First-principles data

Cs₂Tb₆N₂Te₇ (No. 12) | r²SCAN+rVV10 shifted to the HSE06 gap | refractive index nb at 589 nm 2.87 | refractive index at 589 nm nearly parallel to a* 2.76 | principal refractive index at 589 nm (axis inclined 4° to c) 2.95
CsSrYCl₆ (No. 149) | r²SCAN+rVV10 shifted to the HSE06 gap | refractive index for 589 nm light polarised normal to the c axis 1.61 | n (E ∥ c, λ = 589 nm) 1.60
Li₂Sr₂UTe₅ (No. 12) | r²SCAN+rVV10 shifted to the HSE06 gap | principal refractive index at 589 nm (axis inclined 28° to c) 2.80 | refractive index nb at 589 nm 3.08 | refractive index at 589 nm in a direction 58° from the a axis 3.63
Ca3TaAs3O (Pnma) | r²SCAN shifted to the HSE06 gap | n (E ∥ a, λ = 589 nm) 2.89 | refractive index nb at 589 nm 3.67 | n (E ∥ c, λ = 589 nm) 3.79
MnCrI₄ (No. 12) | r²SCAN+U+rVV10 shifted to the HSE06 gap | refractive index at 589 nm in a direction 16° from the a axis 2.13 | refractive index nb at 589 nm 2.29 | principal refractive index at 589 nm (axis inclined 13° to c) 2.48
CdMn(CO3)2 (R-3) | r²SCAN+U shifted to the HSE06 gap | refractive index for 589 nm light polarised normal to the c axis 1.84 | n (E ∥ c, λ = 589 nm) 1.63
C₁₅H₁₅BrN₄ (No. 11) | r²SCAN+rVV10 shifted to the HSE06 gap | principal refractive index at 589 nm (axis inclined 6° to c) 1.60 | refractive index at 589 nm nearly parallel to a* 1.89 | refractive index nb at 589 nm 2.03
C₆H₁₀Cl₆O₂ (No. 14) | r²SCAN+rVV10 shifted to the HSE06 gap | n(589 nm) nearly ⊥ ab 1.58 | refractive index nb at 589 nm 1.68 | refractive index at 589 nm in a direction 6° from the a axis 1.68
ZnNiCoF6 (P-31c) | r²SCAN+U shifted to the HSE06 gap | refractive index for 589 nm light polarised normal to the c axis 1.58 | n (E ∥ c, λ = 589 nm) 1.55
GaAtCl (No. 12) | r²SCAN+rVV10 shifted to the HSE06 gap | principal refractive index at 589 nm (axis inclined 51° to c) 2.05 | refractive index nb at 589 nm 2.50 | refractive index at 589 nm in a direction 34° from the a axis 2.51
V₃(PO₄)₂ (No. 14) | r²SCAN+U shifted to the HSE06 gap | principal refractive index at 589 nm (axis inclined 59° to c) 1.71 | refractive index at 589 nm in a direction 24° from the a axis 1.75 | refractive index nb at 589 nm 1.75
BaTbPuO6 (P-31c) | r²SCAN shifted to the HSE06 gap | refractive index for 589 nm light polarised normal to the c axis 2.18 | n (E ∥ c, λ = 589 nm) 2.01
AgIn5Se8 (P-42m) | r²SCAN+rVV10 shifted to the HSE06 gap | refractive index for 589 nm light polarised normal to the c axis 2.85 | n (E ∥ c, λ = 589 nm) 2.98
PtSeS (No. 166) | r²SCAN+rVV10 shifted to the HSE06 gap | refractive index for 589 nm light polarised normal to the c axis 4.66 | n (E ∥ c, λ = 589 nm) 3.86
FeNbF₆ (No. 2) | r²SCAN+U shifted to the HSE06 gap | n (E ∥ a, λ = 589 nm) 1.60 | RI (λ = 589 nm, close to the ac-plane normal) 1.62 | principal refractive index at 589 nm (axis inclined 27° to c) 1.67
KCdCrCl6 (P-31c) | r²SCAN+U+rVV10 shifted to the HSE06 gap | refractive index for 589 nm light polarised normal to the c axis 1.80 | n (E ∥ c, λ = 589 nm) 1.77
NaLiSnAs₂ (No. 12) | r²SCAN+rVV10 shifted to the HSE06 gap | principal refractive index at 589 nm (axis inclined 3° to c) 3.24 | refractive index at 589 nm nearly parallel to a* 3.69 | refractive index nb at 589 nm 3.80
CsAuSnSe₃ (No. 12) | r²SCAN+rVV10 shifted to the HSE06 gap | refractive index at 589 nm in a direction 18° from the a axis 2.49 | principal refractive index at 589 nm (axis inclined 39° to c) 2.65 | refractive index nb at 589 nm 3.00
Cs₃Bi₂PuTe₆ (No. 12) | r²SCAN+rVV10 shifted to the HSE06 gap | n(589 nm, E ⊥ ab) 2.74 | n (E ∥ a, λ = 589 nm) 3.08 | refractive index nb at 589 nm 3.08
K₃AgPb₂O₆ (No. 12) | r²SCAN shifted to the HSE06 gap | n(589 nm) nearly ⊥ ab 2.09 | refractive index nb at 589 nm 2.20 | refractive index at 589 nm in a direction 3° from the a axis 2.21
FrEuO₂ (No. 194) | r²SCAN shifted to the HSE06 gap | refractive index for 589 nm light polarised normal to the c axis 2.05 | n (E ∥ c, λ = 589 nm) 1.92
Rb₃NdTb₂S₆ (No. 12) | r²SCAN+rVV10 shifted to the HSE06 gap | n(589 nm, E ⊥ ab) 2.18 | n (E ∥ a, λ = 589 nm) 2.30 | refractive index nb at 589 nm 2.30
tetragonal Tl₃PbBr₅ | r²SCAN shifted to the HSE06 gap + SOC | refractive index for 589 nm light polarised normal to the c axis 2.54 | n (E ∥ c, λ = 589 nm) 2.57
MgCdZn2S4 (I-42m) | r²SCAN shifted to the HSE06 gap | refractive index for 589 nm light polarised normal to the c axis 2.30 | n (E ∥ c, λ = 589 nm) 2.29
Rb2InHCl6 (Cm) | r²SCAN+rVV10 shifted to the HSE06 gap | refractive index at 589 nm in a direction 25° from the a axis 1.70 | refractive index nb at 589 nm 1.71 | principal refractive index at 589 nm (axis inclined 14° to c) 1.73
CaCo3(CO3)4 (P1) | r²SCAN+U shifted to the HSE06 gap | refractive index at 589 nm in a direction 64° from the a axis 1.63 | principal refractive index at 589 nm (axis inclined 29° to c) 1.83 | refractive index at 589 nm in a direction 29° from the a axis 1.84
KAgTeCl₆ (No. 149) | r²SCAN shifted to the HSE06 gap + SOC | refractive index for 589 nm light polarised normal to the c axis 2.07 | n (E ∥ c, λ = 589 nm) 2.00
BiRhO₃ (No. 12) | r²SCAN shifted to the HSE06 gap | principal refractive index at 589 nm (axis inclined 45° to c) 2.64 | refractive index at 589 nm in a direction 33° from the a axis 2.99 | refractive index nb at 589 nm 3.91
C₈H₈Br₂O₂ (No. 14) | r²SCAN+rVV10 shifted to the HSE06 gap | refractive index nb at 589 nm 1.77 | refractive index at 589 nm in a direction 7° from the a axis 1.80 | n(589 nm) nearly ⊥ ab 1.93
Ba₄BiSbO (No. 107) | r²SCAN shifted to the HSE06 gap + SOC | refractive index for 589 nm light polarised normal to the c axis 3.49 | n (E ∥ c, λ = 589 nm) 3.70
TlAlSe₂ (No. 140) | r²SCAN+rVV10 shifted to the HSE06 gap | refractive index for 589 nm light polarised normal to the c axis 3.10 | n (E ∥ c, λ = 589 nm) 3.18
La₂Ag₂O₂TeSe (No. 99) | r²SCAN shifted to the HSE06 gap | refractive index for 589 nm light polarised normal to the c axis 2.94 | n (E ∥ c, λ = 589 nm) 2.92